SnZn16Sc2 (R3m) / r2SCAN / mean Bader basin volume (Sc): 12.9 Å³ / mean Bader basin volume (Zn): 15.3 Å³ / mean Bader basin volume (Sn): 23.5 Å³
In2SrAs2 (P2/m) / r²SCAN+rVV10 / mean Bader basin volume (Sr): 20.0 Å³ / mean Bader basin volume (In): 25.5 Å³ / mean Bader basin volume (As): 34.0 Å³
NdZn3 (Pnma) / r2SCAN / mean Bader basin volume (Nd): 20.7 Å³ / mean Bader basin volume (Zn): 18.8 Å³
Y4V2Zn3C3 (C2/c) / r2SCAN / mean Bader basin volume (Y): 15.5 Å³ / mean Bader basin volume (V): 11.2 Å³ / mean Bader basin volume (Zn): 23.9 Å³ / mean Bader basin volume (C): 16.0 Å³
RhBiTe (P213) / r2SCAN / mean Bader basin volume (Bi): 24.9 Å³ / mean Bader basin volume (Rh): 19.2 Å³ / mean Bader basin volume (Te): 26.7 Å³
AlGa2LaS6 (C2/c) / r2SCAN / mean Bader basin volume (La): 21.1 Å³ / mean Bader basin volume (Ga): 13.1 Å³ / mean Bader basin volume (Al): 5.5 Å³ / mean Bader basin volume (S): 30.4 Å³
ScTe (P63/mmc) / r2SCAN / mean Bader basin volume (Sc): 12.6 Å³ / mean Bader basin volume (Te): 38.2 Å³
Ni2BaP3 (Cmcm) / r2SCAN / mean Bader basin volume (Ba): 25.9 Å³ / mean Bader basin volume (Ni): 12.7 Å³ / mean Bader basin volume (P): 21.7 Å³
SrMgPaN3 (P21/m) / r2SCAN / mean Bader basin volume (Sr): 18.3 Å³ / mean Bader basin volume (Mg): 6.2 Å³ / mean Bader basin volume (Pa): 17.1 Å³ / mean Bader basin volume (N): 19.8 Å³
ReCa2KN4 (Pmn21) / r2SCAN / mean Bader basin volume (K): 19.7 Å³ / mean Bader basin volume (Ca): 13.9 Å³ / mean Bader basin volume (Re): 13.5 Å³ / mean Bader basin volume (N): 19.8 Å³
Hg2Na3 (P42/mnm) / r2SCAN / mean Bader basin volume (Na): 12.3 Å³ / mean Bader basin volume (Hg): 50.2 Å³
Zn2RuHf3 (P4/mmm) / r2SCAN / mean Bader basin volume (Hf): 15.1 Å³ / mean Bader basin volume (Ru): 22.0 Å³ / mean Bader basin volume (Zn): 18.5 Å³